DFT results

Compound  Space group  Theory  Remark  Energy of formation [eV/atom]
Mo4SeTe7  P3m1  PBEsol  doubtful: it includes the strain energy of another functional's geometry  -0.32